Crystal, System, Functional, Remark, d_min(W–W) [angstrom], d_max(W–W) [angstrom], W–C bond length to the adsorbate [angstrom], W–Ru bond length to the adsorbate [angstrom]
bare W(110), "surface W atom (bonded to 10 W, and to C and Ru of the adsorbate; 0.1 Å above the adsorbate-free surface's top heavy atom) beside reacted tricarbonyl(1,3-cyclohexadiene)ruthenium (split into C8H8O2Ru (on W) and CO (on W)), coverage 0.88 per nm²", r2SCAN+rVV10, other products may be lower, 2.74, 3.25, 1.98, 2.81